[PET-OMat-S (machine-learned potential)] Hg2Mg4S5Se [P3m1]: C44 = 15.86 GPa, Poisson's ratio from the Hill-averaged bulk and shear moduli = 0.351, aggregate compressional wave velocity V_P = 4.229 km s⁻¹, speed of sound (shear waves, polycrystal) = 2.025 km s⁻¹, θ_D^el = 232.1 K
[CHGNet 0.3.0 (machine-learned potential)] BaHfTa2O8 [P-3m1]: C44 = 6.72 GPa, Poisson's ratio from the Hill-averaged bulk and shear moduli = 0.410, aggregate compressional wave velocity V_P = 3.176 km s⁻¹, speed of sound (shear waves, polycrystal) = 1.240 km s⁻¹, θ_D^el = 157.8 K
[SevenNet-0 (machine-learned potential)] CdCu7S5Se3 [P3m1]: C44 = 11.78 GPa, Poisson's ratio from the Hill-averaged bulk and shear moduli = 0.409, aggregate compressional wave velocity V_P = 4.245 km s⁻¹, speed of sound (shear waves, polycrystal) = 1.662 km s⁻¹, θ_D^el = 207.6 K
[PET-OMAD-S (machine-learned potential)] BaPbTe2 [P4/mmm]: C44 = 7.45 GPa, Poisson's ratio from the Hill-averaged bulk and shear moduli = 0.306, aggregate compressional wave velocity V_P = 3.009 km s⁻¹, speed of sound (shear waves, polycrystal) = 1.590 km s⁻¹, θ_D^el = 157.4 K